YAl2N3 [Immm] | PBE | electron effective mass 0.39 m₀
As3CaLi3Mn [R-3] | r2SCAN (remark: doubtful: the gap is so narrow that the bands may be inverted) | electron effective mass 1.28 m₀
PbFCl-type zirconium oxide sulfide | PBEsol | electron effective mass 0.42 m₀
HfSSe [P3m1], (0001) biaxial strain, ε = +1.5% | LDA | electron effective mass 0.54 m₀
ordered Ba0.5Sr0.5TiO3 [P4mm], +1.6% [110] uniaxial strain, lateral dimensions fixed | PBEsol | electron effective mass 0.58 m₀
barium titanium oxide [C2221], (001) biaxial strain, ε = +2.4% | PBE | electron effective mass 0.74 m₀; vs measured: BaTiO3 (P4mm): electron mass 6.5 m_e (n-type)
C5Si4Ti [R3m], external pressure of 4 GPa | GFN1-xTB (tight binding) | electron effective mass 2.20 m₀
Pb2ZrSnO6 [Cm], +2.4% biaxial strain in the (001) plane, other dimensions held | PBEsol | electron effective mass 0.38 m₀
ordered MgSn0.5Si0.5N2 [I-4] | vdW-DF-C09 | electron effective mass 0.26 m₀
ordered Ga0.75Al0.25P0.25As0.75 [Cm], (010) biaxial strain, ε = +0.8% | PBEsol+D3 | electron effective mass 0.07 m₀
Al4GaInSb6 [P3m1] | PBE | electron effective mass 0.06 m₀
Zn5S3Te2 [C2], +3% uniaxial strain along [010], other dimensions held | PBEsol | electron effective mass 0.12 m₀